Calculated properties

With vdW-DF-C09, we obtain for Y₂Sc₃N₅ (space group R3̄m) an atomic volume of 12.5 Å³/atom. Calculations on W7Mo (space group C2/m) (+1.2% biaxial strain in the (001) plane) with r²SCAN yield a unit-cell parameter a of 5.548 Å, a length of lattice vector b of 9.064 Å, a c of 5.445 Å, a crystal density of 17.82 g/cc, an average nearest-neighbor distance of 2.722 Å and a minimum first-shell distance around W of 2.720 Å. Calculations on K3CrF6 (space group Fm-3m) with mBJ yield a magnetic moment of 0.30 μB/atom. Calculations on ScCuS2 (space group P3m1) (-0.8% uniaxial strain along [0001]) with GGA-PBEsol yield an energy relative to the unstrained structure of 0.517 meV per atom and an applied uniaxial stress (σ > 0 for tension) of -1.058 GPa. Calculations on TiZrO4 (space group R-3m) with MACE-MPA-0+D3(BJ) (machine-learned potential) yield an atomic volume of 10.2 Å³/atom. With r²SCAN, we obtain for W2ReO9 (space group Cmmm) (remark: doubtful) a mean density of states in a window of roughly ±0.4 eV centred on EF of 0.156 states/eV per atom. Calculations on Li2FeCl4 (space group Cmmm) with PET-OMat-S (machine-learned potential) yield a GH of 12.89 GPa and an E_VRH of 32.67 GPa. Calculations on SiGeC₁₄ (space group Imm2) (biaxial ε∥ = +0.75%, (100) plane) with GGA-PBE yield an energy relative to the unstrained structure of 1.955 meV per atom and an average in-plane stress (tensile positive) of 5.949 GPa.